| formula | system | functional | remark | smallest bonded Si–O distance [angstrom] | longest Si–O bond [angstrom] | interatomic distance of the Si-N bond (substrate to adsorbate) [angstrom] |
|---|---|---|---|---|---|---|
| dried a-SiO2 with strained, exposed Si atoms and 1.4 free OH groups per nm² | surface Si atom (bonded to 4 O, and to N of the adsorbate; 1.5 Å below the adsorbate-free surface's top heavy atom) beside intact adsorbed HNMe2, surface concentration Γ = 0.69 nm⁻² | r2SCAN+rVV10 | one small patch, and a learned potential made the glass; the surface is metastable, as it has a lower form | 1.69 | 1.74 | 1.90 |